Calculated properties

formula; space group; case; method; γ_avg [J m-2]; mean surface stress (fxx + fyy)/2 (tension positive) [N/m]
ErAgPb (10-10); #189; Pb-terminated, with Er beneath and, on the other side, Ag-terminated, with ErAgPb beneath; r²SCAN; 1.09; 0.7
YMn8Fe4; Cm; (100) surface, ending in YMn4 over Mn and, on the other side, ending in Mn over Mn and 4 Fe; r²SCAN; 1.98; -0.1
Mg₆CrVO₈ (101); #123; MgCrO₂-terminated, with Mg₂O₂ beneath and, on the other side, Mg₂O₂-terminated, with MgVO₂ beneath; r²SCAN; 1.52; 2.6
Sc₂PtCuGa₄ (001); #38; Cu-terminated, with 2 Ga beneath and, on the other side, Pt-terminated, with 2 Ga beneath; r²SCAN; 1.31; 1.7
Cu₂BeGeSe₄ (110); #121; Se-terminated, with 2 Cu beneath and, on the other side, BeGeSe₂-terminated, with Se beneath; r²SCAN; 0.45; 0.8
Gd₃Zn₁₁ (011); #71; Zn-terminated, with Zn and Zn beneath and, on the other side, Zn-terminated, with Zn and GdZn beneath; r²SCAN; 1.23; 0.5
UIrGa₅ (001); #123; UGa-terminated, with 2 Ga beneath and, on the other side, terminated by 2 Ga, with Ir beneath; r²SCAN; 1.28; 1.7
Sc₃Ag₄ (101); #139; Sc-terminated, with Ag and Sc beneath and, on the other side, Ag-terminated, with Sc beneath; r²SCAN; 1.47; 1.3